Relaxed structures from a DFT study of the asymmetric 49.1° tilt grain boundary about [111], (0 1 -1)/(-4 5 -1) in fcc Cu

They can include metastable forms and reference structures, such as a clean host or a free molecule. Learned potentials proposed many of the starting structures, and made any amorphous part.

A form of the boundary (Cu217), relaxed in r2SCAN:
217
Lattice="6.1932 0 -0.0062 0 13.2583 0.0053 1.9917 -5.5796 30.578" pbc="T T T"
Cu 3.097 0 0
Cu 1.036 5.892 0.016
Cu 3.09 8.834 0.033
Cu 1.03 10.303 0.016
Cu 5.162 11.788 0.037
Cu 3.096 2.212 1.198
Cu 5.165 5.17 1.246
Cu 5.159 0.739 1.26
Cu 1.029 3.691 1.252
Cu 3.087 6.633 1.265
Cu 1.018 8.09 1.283
Cu 5.16 9.581 1.269
Cu 3.103 11.049 1.301
Cu 1.028 12.517 1.258
Cu 3.085 4.426 2.449
Cu 3.1 0 2.487
Cu 1.025 1.483 2.465
Cu 5.157 2.959 2.49
Cu 5.147 7.369 2.515
Cu 3.084 8.841 2.532
Cu 1.04 10.313 2.52
Cu 1.021 5.892 2.586
Cu 5.163 11.791 2.591
Cu 3.084 2.215 3.671
Cu 5.176 0.735 3.791
Cu 0.985 3.697 3.815
Cu 5.161 5.167 3.772
Cu 3.064 6.628 3.794
Cu 1.022 8.096 3.817
Cu 5.156 9.587 3.767
Cu 3.116 11.066 3.843
Cu 1.03 12.539 3.763
Cu 3.148 0.035 4.949
Cu 1.045 1.492 4.934
Cu 3.049 4.412 4.863
Cu 5.103 2.933 4.988
Cu 5.182 7.332 5.012
Cu 3.102 8.834 5.003
Cu 0.967 10.402 4.989
Cu 0.991 5.83 5.339
Cu 5.145 11.871 5.342
Cu 2.999 2.201 6.164
Cu 5.139 9.536 6.221
Cu 1.186 -0.584 6.262
Cu 4.999 4.985 6.278
Cu 3.111 6.721 6.308
Cu 1.095 8.356 6.326
Cu 5.388 0.991 6.428
Cu 2.907 10.839 6.404
Cu 0.664 3.107 6.764
Cu 2.676 4.56 7.153
Cu 3.577 -0.299 7.287
Cu 5.384 7.115 7.429
Cu 0.525 10.744 7.475
Cu 3.474 8.722 7.617
Cu 4.526 2.918 7.796
Cu 1.762 1.092 7.951
Cu 0.549 5.208 7.975
Cu 5.965 -0.388 8.367
Cu 1.611 7.352 8.386
Cu 4.325 10.98 8.433
Cu 4.4 5.108 8.754
Cu 2.093 3.266 8.988
Cu 5.94 8.852 8.966
Cu 2.05 9.916 9.039
Cu 6.162 1.972 9.23
Cu 4.027 0.721 9.401
Cu 2.074 -0.903 9.454
Cu 3.976 7.298 9.515
Cu 2.168 5.584 9.837
Cu 6.21 11.014 10.035
Cu 6.248 4.262 10.128
Cu 4.133 2.993 10.33
Cu 4.07 9.564 10.386
Cu 2.022 1.429 10.581
Cu 6.161 6.712 10.56
Cu 1.987 8.105 10.677
Cu 6.151 0.071 10.83
Cu 4.065 -1.302 10.992
Cu 4.168 5.311 11.21
Cu 2.021 10.521 11.433
Cu 2.076 3.789 11.494
Cu 6.144 9.062 11.641
Cu 6.175 2.403 11.73
Cu 4.095 1.023 11.94
Cu 4.104 7.648 11.989
Cu 2.018 -0.421 12.203
Cu 2.023 6.207 12.248
Cu 6.123 -1.821 12.5
Cu 6.184 4.81 12.535
Cu 4.121 3.378 12.833
Cu 4.08 10.033 12.802
Cu 2.046 1.92 13.101
Cu 2.02 8.6 13.093
Cu 6.154 7.169 13.293
Cu 6.157 0.519 13.35
Cu 4.067 -0.876 13.591
Cu 4.084 5.753 13.652
Cu 2.005 -2.296 13.913
Cu 2.03 4.318 13.928
Cu 6.168 2.893 14.193
Cu 6.145 9.531 14.162
Cu 4.099 1.469 14.459
Cu 4.084 8.117 14.467
Cu 2.004 6.699 14.731
Cu 2.017 0.046 14.754
Cu 6.132 -1.369 15.003
Cu 6.134 5.281 15.002
Cu 4.077 -2.784 15.291
Cu 4.077 3.845 15.291
Cu 2.02 2.41 15.58
Cu 2.022 9.06 15.579
Cu 6.137 7.645 15.829
Cu 6.15 0.992 15.851
Cu 4.07 -0.426 16.115
Cu 4.055 6.222 16.124
Cu 2.009 -1.84 16.42
Cu 1.986 4.798 16.39
Cu 6.124 3.373 16.654
Cu 6.149 9.987 16.669
Cu 4.07 1.937 16.93
Cu 4.087 8.567 16.992
Cu 1.997 7.172 17.232
Cu 2 0.522 17.29
Cu 6.134 -0.909 17.489
Cu 6.108 5.771 17.482
Cu 4.033 4.313 17.749
Cu 4.074 -2.342 17.78
Cu 1.97 2.881 18.047
Cu 2.031 9.512 18.082
Cu 6.131 1.484 18.335
Cu 6.136 8.112 18.38
Cu 4.05 0.043 18.593
Cu 4.059 6.668 18.642
Cu 2.01 -1.371 18.941
Cu 1.979 5.288 18.852
Cu 6.133 -2.83 19.15
Cu 6.078 3.902 19.089
Cu 3.986 2.38 19.372
Cu 4.089 8.993 19.591
Cu 2.003 7.62 19.752
Cu 6.167 -0.414 19.905
Cu 1.994 0.979 20.022
Cu 6.132 6.262 20.002
Cu 4.085 -1.873 20.196
Cu 4.022 4.698 20.252
Cu 1.944 -3.323 20.547
Cu 1.906 3.429 20.454
Cu 5.986 2.107 20.746
Cu 4.178 0.393 21.067
Cu 6.08 8.594 21.128
Cu 4.127 6.97 21.181
Cu 1.992 5.719 21.352
Cu 6.104 -2.225 21.544
Cu 2.214 -1.161 21.616
Cu 6.061 4.425 21.595
Cu 3.754 2.583 21.828
Cu 3.83 -3.289 22.149
Cu 6.543 0.339 22.196
Cu 2.189 8.079 22.215
Cu 7.605 2.482 22.607
Cu 6.392 6.599 22.632
Cu 3.628 4.773 22.787
Cu 4.68 -1.031 22.965
Cu 7.629 -3.053 23.107
Cu 2.77 0.576 23.153
Cu 4.577 7.99 23.295
Cu 5.478 3.131 23.43
Cu 7.49 4.584 23.819
Cu 5.247 -3.148 24.179
Cu 2.766 6.7 24.154
Cu 7.059 -0.665 24.256
Cu 5.043 0.97 24.274
Cu 3.155 2.706 24.304
Cu 6.968 8.275 24.32
Cu 3.015 -1.845 24.361
Cu 5.155 5.49 24.419
Cu 3.009 -4.18 25.241
Cu 7.163 1.861 25.243
Cu 7.187 -2.711 25.594
Cu 5.052 -1.143 25.579
Cu 2.972 0.359 25.571
Cu 3.051 4.758 25.595
Cu 7.109 6.199 25.649
Cu 5.006 7.656 25.634
Cu 5.105 3.279 25.719
Cu 5.038 -3.375 26.739
Cu 7.124 -4.848 26.819
Cu 2.998 -1.896 26.815
Cu 7.132 -0.405 26.766
Cu 5.09 1.063 26.788
Cu 2.993 2.524 26.81
Cu 7.169 3.993 26.768
Cu 2.978 6.956 26.792
Cu 5.07 5.476 26.911
Cu 2.991 -4.1 27.991
Cu 7.133 1.799 27.996
Cu 7.114 -2.622 28.062
Cu 5.07 -1.15 28.05
Cu 3.007 0.322 28.067
Cu 5.069 3.265 28.133
Cu 2.997 4.732 28.092
Cu 7.129 6.208 28.117
Cu 5.054 7.691 28.095
Cu 7.126 -4.826 29.324
Cu 5.051 -3.358 29.281
Cu 2.994 -1.89 29.313
Cu 7.136 -0.399 29.3
Cu 5.067 1.058 29.317
Cu 2.989 2.521 29.336
Cu 7.125 4 29.33
Cu 2.995 6.952 29.322
Cu 5.058 5.479 29.384
Cu 2.992 -4.097 30.545
Cu 5.064 -1.143 30.549
Cu 7.124 -2.612 30.566
Cu 7.118 1.799 30.567
